- tetragonal In₅Ga₂ (space group #127): r²SCAN ε2^inter(0.5 eV) 246, ε2^inter(0.75 eV) 127, ε2^inter(1 eV) 90, ε2^inter(1.25 eV) 51, ε2^inter(1.5 eV) 33, ε2^inter(2 eV) 13
- Ba2Ag3InAl4 (space group P-4m2): r²SCAN ε2^inter(3 eV) 10, ε2^inter(5 eV) 5.2
- rhombohedral HfInBi₂ (space group #166): r2SCAN+rVV10 ε2^inter(3 eV) 16, ε2^inter(5 eV) 7.2
- orthorhombic Rh₂PdZn₃ (space group #65): r²SCAN ε2^inter(0.5 eV) 37, ε2^inter(0.75 eV) 19, ε2^inter(1 eV) 17, ε2^inter(1.25 eV) 17, ε2^inter(1.5 eV) 17, ε2^inter(2 eV) 17
- orthorhombic Sr₂In (space group #62): r²SCAN ε2^inter(0.5 eV) 41, ε2^inter(0.75 eV) 27, ε2^inter(1 eV) 18, ε2^inter(1.25 eV) 22, ε2^inter(1.5 eV) 22, ε2^inter(2 eV) 15
- Ni3Ir (space group C2/m): r²SCAN ε2^inter(3 eV) 14, ε2^inter(5 eV) 5.0
- Sr2Pd2Bi (space group C2/c): r2SCAN+rVV10 ε2^inter(0.5 eV) 43, ε2^inter(0.75 eV) 19, ε2^inter(1 eV) 18, ε2^inter(1.25 eV) 21, ε2^inter(1.5 eV) 19, ε2^inter(2 eV) 14
- tetragonal Ba₂Au₄ZnGa₃ (space group #115): r²SCAN ε2^inter(0.5 eV) 58, ε2^inter(0.75 eV) 33, ε2^inter(1 eV) 32, ε2^inter(1.25 eV) 27, ε2^inter(1.5 eV) 29, ε2^inter(2 eV) 22